DFT results

formula	system	method	remark	weakest principal silicon-29 hyperfine coupling [MHz]	intermediate-magnitude principal value of the ²⁹Si hyperfine tensor [MHz]	²⁹Si A-tensor eigenvalue of greatest magnitude [MHz]
beta-trisilicon tetranitride	point defect Tc_Si, charge 0, spin 1/2, about Cs symmetry, nucleus: Si with 4 N at 1.70 to 1.74 Å, 3.01 Å from the atom with the most spin, mean of 2 alike	hybrid DFT (HSE06)	the isotropic part lacks core polarization	2.33	3.47	4.40
Si (elemental silicon)	In_Si-Se_Si associate, charge 0, spin 1/2, about C3v symmetry, nucleus: Si with 4 Si at 2.35 to 2.36 Å, 5.82 Å from the atom with the most spin, mean of 3 alike	hybrid DFT (HSE06)	probably depends on the cell's size; the isotropic part lacks core polarization	-16.4	-16.5	-17.3
4H-carborundum	point defect Ta_Si, 4H polytype, charge 0, spin 1/2, on the quasi-cubic site of Si, about C1 symmetry, nucleus: Si with 4 C at 1.86 to 1.91 Å, 3.04 Å from the atom with the most spin	hybrid DFT (HSE06)	not fully relaxed; the isotropic part lacks core polarization	-73.0	-73.7	-79.0